{"formula": "Hf3Mn8Al", "sg": "Cm", "xc": "r2SCAN", "total magnetic moment per atom [Bohr magnetons per atom]": 0.01}
{"formula": "HfCu4Sn", "sg": "F-43m", "xc": "r2SCAN", "unscreened Drude plasma energy [eV]": 3.96, "energy of the lowest-lying plasmon [eV]": 15.18, "plasmonic quality factor −ε1/ε2 at 633 nm": 0.59, "solar energy absorption of an opaque layer [%]": 33, "fraction of daylight transmitted by a 10-nm-thick film [%]": 16, "average interband contribution to Im(ε) in the 800–2500 nm range": 50}
{"formula": "K2BiF5", "sg": "Pnma", "xc": "r2SCAN", "conduction-band density-of-states effective mass [mₑ]": 1.2, "conduction band effective density of states Nc at 300 K [cm⁻³]": 3.4e+19, "spacing of the two lowest CBs [eV]": 0.61, "hole mass [mₑ]": 7.5, "hole DOS effective mass [mₑ]": 7.4, "Nv at 300 K [cm⁻³]": 5.1e+20}
{"formula": "Re2Co21B6", "sg": "Fm-3m", "xc": "r2SCAN", "electric field gradient Vzz at Re [×10²¹ V/m²]": 0.00, "electric field gradient Vzz at B [×10²¹ V/m²]": 0.38, "η of the EFG at B": 0.00, "size of the B NMR quadrupolar coupling CQ [MHz]": 0.371, "frequency of the uppermost B NQR line [MHz]": 0.185}
{"formula": "CsKUF6", "sg": "P312", "xc": "r2SCAN+U", "ΔE_hull [meV atom⁻¹]": 91, "mass density [g cm⁻³]": 3.88}
{"formula": "Y2ZrAs3", "sg": "I4/mmm", "xc": "r2SCAN", "rigidity modulus [GPa]": 64.0, "Young's modulus [GPa]": 157, "Poisson's ratio": 0.22, "mass density [g cm⁻³]": 5.94, "bulk modulus [GPa]": 94.6, "universal anisotropy index (5G_V/GR + KV/KR − 6)": 0.67}
{"formula": "Y3Ru3Al", "sg": "Cmcm", "xc": "r2SCAN", "formation energy per atom [eV per atom]": -0.45}
{"formula": "CaNi2P4", "sg": "I4/mmm", "xc": "r2SCAN", "formation energy per atom [eV per atom]": -0.69}
{"formula": "La2AuInSe5", "sg": "Cmc2_1", "xc": "r2SCAN+SOC", "valence-band spin-splitting energy [meV]": 8, "spin-splitting parameter α of the valence band [eV Å]": 0.38, "spin-splitting energy ΔE (CB) [meV]": 0.00, "spin-splitting coefficient αCB [eV Å]": 0.12}
{"formula": "Pr2Ni2I", "sg": "Cmcm", "xc": "r2SCAN+rVV10", "mean atoms-in-molecules (AIM) basin volume for Pr [Å³]": 23.2, "mean atoms-in-molecules (AIM) basin volume for Ni [Å³]": 18.7, "mean atoms-in-molecules (AIM) basin volume for I [Å³]": 40.7}
{"formula": "Fe2AuAl", "sg": "P4mm", "xc": "r2SCAN", "magnetic moment at the Au site [μB]": 0.04, "magnetic moment at the Al site [μB]": -0.07}
{"formula": "NaAgCaCl4", "sg": "Imma", "xc": "r2SCAN+rVV10 shifted to the HSE06 gap", "direct absorption edge (α = 1 μm⁻¹) [eV]": 5.00, "calculated blueshift of the absorption onset from the bandgap [eV]": 0.07, "direct absorption edge (α = 10 μm⁻¹) [eV]": 6.15, "direct contribution to the absorption coefficient at 589 nm [per μm]": 0.00, "maximum theoretical PV efficiency for a 0.5-micrometer-thick absorber (direct absorption only) [%]": 0.0}
{"formula": "C3H9Cl2CuNO2", "sg": "P21/c", "xc": "r2SCAN+rVV10", "average electron effective mass [mₑ]": 46.00}
{"formula": "CoRuS4", "sg": "P2_1/c", "xc": "r2SCAN", "maximum ρλ over the transport axes [×10⁻¹⁶ Ω m²]": 66.5, "transport spin polarisation [%]": 100}
{"formula": "SrHf15O31", "sg": "P1", "xc": "r2SCAN", "formation energy per atom [eV per atom]": -3.72}
{"formula": "Pd8AgGe2", "sg": "Immm", "xc": "r2SCAN", "volume [Å³/atom]": 15.3}
{"formula": "ZnNi2O4", "sg": "I4_1/amd", "xc": "r2SCAN+U shifted to the HSE06 gap", "calculated blueshift of the absorption onset from the bandgap [eV]": 0.36, "direct absorption edge (α = 10 μm⁻¹) [eV]": 2.12, "direct contribution to the absorption coefficient at 589 nm [per μm]": 8.4, "maximum theoretical PV efficiency for a 0.5-micrometer-thick absorber (direct absorption only) [%]": 17.9}
{"formula": "LuNi2O4", "sg": "Fd-3m", "xc": "r2SCAN+U", "L*": 56, "a* (CIELAB colour)": 3, "CIELAB b*": 48, "CIE 1976 a,b chroma": 48}
{"formula": "Y3Zn2", "sg": "P4/mbm", "xc": "r2SCAN", "nearest-neighbour Y–Zn distance [Å]": 3.02, "first-neighbor distance r(Zn–Zn) [Å]": 3.02}
{"formula": "CaLaAgFeO6", "sg": "P1", "xc": "r2SCAN+U", "formation energy per atom [eV per atom]": -2.10}
{"formula": "Sr6In5Al", "sg": "Cmmm", "xc": "r2SCAN", "nearest-neighbour Sr–Al distance [Å]": 3.47, "nearest-neighbour Sr–In distance [Å]": 3.48}
{"formula": "SrMgZn17", "sg": "R3m", "xc": "r2SCAN", "real dielectric function ε1(633 nm)": -22, "imaginary permittivity ε″ at 633 nm": 35}
{"formula": "Ag2Au6Sn", "sg": "C2/m", "xc": "r2SCAN", "formation energy per atom [eV per atom]": -0.02}
{"formula": "CdPuF6", "sg": "R-3m", "xc": "r2SCAN+U", "volume [Å³/atom]": 21.0}